First-principles data

Within rev-vdW-DF2, CH3OH adsorbed on Al-terminated D023-ZrAl3(110) is found to have a minimum adsorbate–surface O–Al distance of 2.03 Å, a r(C–H) within the adsorbate of 1.10 Å, a r(C–O) within the adsorbate of 1.46 Å and a r(O–H) within the adsorbate of 0.99 Å.

Within rev-vdW-DF2, CH3OH on Al-terminated Ni2Al3(10-11) is found to have a minimum adsorbate–surface O–Al distance of 2.00 Å, a largest C-H bond length inside the adsorbate of 1.10 Å, a r(C–O) within the adsorbate of 1.46 Å and a r(O–H) within the adsorbate of 0.99 Å.